Calculated properties

ωB97M-V with measured sublimation enthalpies and rev-vdW-DF2's formation energy of the solid predicts that the reaction W(CO)6(g) + 2 SiH3N(CH3)2(g) → WSi2(s) + 2 HN(CH3)2(g) + 6 CO(g) + 2 H2(g) (remark: this method missed its lab check) has a ΔH(298 K) of reaction of 1.67 eV.
ωB97M(2) with measured sublimation enthalpies and rev-vdW-DF2's formation energy of the solid predicts that the reaction Ni(CH2CHCH2)Cp(g) + Si2H6(g) → NiSi2(s) + CpH(g) + CH3CHCH2(g) + 2 H2(g) (remark: the same calculation in ωB97M-V missed its lab check) has a ΔH(298 K) of reaction of -1.19 eV.
ωB97M-V with measured sublimation enthalpies predicts that the reaction MoOCl4(g) → Mo(s) + 2 Cl2(g) + 1/2 O2(g) (remark: this method missed its lab check) has a ΔH(298 K) of reaction of 5.08 eV.
ωB97M-V with measured sublimation enthalpies gives the reaction IrF6(g) + 6 AlCl3(g) + 3 H2(g) → Ir(s) + 6 AlCl2F(g) + 6 HCl(g) (remark: this method missed its lab check) a ΔH(298 K) of reaction of -8.91 eV.
ωB97M-V with measured sublimation enthalpies and rev-vdW-DF2's formation energy of the solid gives the reaction Ir(EtCp)(cod)(g) + AlI3(g) + 9/2 H2(g) → IrAl(s) + 15/2 C2H4(g) + 3/2 I2(g) (cod: 1,5-cyclooctadiene) (remark: this method missed its lab check) a ΔH(298 K) of reaction of 3.66 eV.
CCSD(T) with measured sublimation enthalpies predicts that the reaction Rh(acac)(cod)(g) + 3/2 CH3CH(CH3)OH(g) → Rh(s) + 3/2 CH3C(CH3)O(g) + CH2CO(g) + 5 C2H4(g) + CO(g) (acac: acetylacetonate, cod: 1,5-cyclooctadiene) has a ΔH(298 K) of reaction of 4.80 eV.
ωB97M-V with measured sublimation enthalpies gives the reaction Ru(cymene)(chd)(g) + 7 HCOOH(g) → Ru(s) + 14 CO(g) + 9 CH4(g) (chd: 1,3-cyclohexadiene, cymene: p-cymene) (remark: this method missed its lab check) a ΔH(298 K) of reaction of 2.99 eV.
CCSD(T) with measured sublimation enthalpies and rev-vdW-DF2's formation energy of the solid predicts that the reaction RuCp2(g) + Al(C2H5)3(g) → RuAl(s) + 2 CpH(g) + 3 C2H4(g) + 1/2 H2(g) has a ΔH(298 K) of reaction of 1.51 eV.
ωB97M-V with measured sublimation enthalpies and rev-vdW-DF2's formation energy of the solid gives the reaction TiBr4(g) + 9/2 SiH2Cl2(g) → TiSi(s) + 3 SiHCl3(g) + 1/2 SiBr2(g) + 3/2 H2(g) + 3 HBr(g) (remark: this method missed its lab check) a ΔH(298 K) of reaction of 1.72 eV.
ωB97M(2) with measured sublimation enthalpies and rev-vdW-DF2's formation energy of the solid gives the reaction Co(iPr-amd)2(g) + 4 SiH3Cl(g) → CoSi2(s) + 2 CH3CCH(g) + 2 SiCl2(g) + 4 CH3CN(g) + C2H4(g) + 11 H2(g) (iPr-amd: N,N'-diisopropylacetamidinate) (remark: the same calculation in ωB97M-V missed its lab check) a ΔH(298 K) of reaction of 10.32 eV.
ωB97M-V with measured sublimation enthalpies and rev-vdW-DF2's formation energy of the solid gives the reaction Ti(CH3)Cl3(g) + 21/4 SiH3Cl(g) → TiSi2(s) + SiCl3CH3(g) + 3/4 SiHCl3(g) + 3/2 SiCl2(g) + 15/2 H2(g) (remark: this method missed its lab check) a ΔH(298 K) of reaction of -0.45 eV.
ωB97M(2) with measured sublimation enthalpies and rev-vdW-DF2's formation energy of the solid gives the reaction TaCp(CO)4(g) + 2/3 Si3H8(g) → TaSi2(s) + 5/2 C2H4(g) + 4 CO(g) + 1/6 H2(g) (remark: the same calculation in ωB97M-V missed its lab check) a ΔH(298 K) of reaction of 0.95 eV.
CCSD(T) with measured sublimation enthalpies and rev-vdW-DF2's formation energy of the solid gives the reaction NiCp2(g) + 3 SiH2Cl2(g) → NiSi(s) + 2 SiCl2(g) + 5 C2H2(g) + 2 H2(g) + 2 HCl(g) a ΔH(298 K) of reaction of 12.36 eV.
CCSD(T) with measured sublimation enthalpies and rev-vdW-DF2's formation energy of the solid gives the net deposition reaction 2IrF6(g) + 15AlH(CH3)2(g) = Ir2Al9(s) + 6Al(CH3)F2(g) + 9CH3(g) + 15CH4(g) a ΔH(298 K) of reaction of -38.52 eV.
ωB97M-V with measured sublimation enthalpies and rev-vdW-DF2's formation energy of the solid predicts that the reaction MoO2Cl2(g) + 5 SiH4(g) → MoSi2(s) + SiCl2(g) + 2 SiO(g) + 10 H2(g) (remark: this method missed its lab check) has a ΔH(298 K) of reaction of -0.52 eV.
CCSD(T) with measured sublimation enthalpies and rev-vdW-DF2's formation energy of the solid predicts that the net deposition reaction 2Ru(CO)5(g) + 3SiH3N(CH3)2(g) = Ru2Si3(s) + 3CH3NCH2(g) + 10CO(g) + 6H2(g) has a ΔH(298 K) of reaction of 3.90 eV.
CCSD(T) with measured sublimation enthalpies and rev-vdW-DF2's formation energy of the solid predicts that the reaction Ti(CH3)2Cp2(g) + 7/2 [AlCl3]2(g) + 17/2 H2(g) → Al3Ti(s) + 2 AlCp(g) + 2 Al(CH3)Cl2(g) + 17 HCl(g) has a ΔH(298 K) of reaction of 23.84 eV.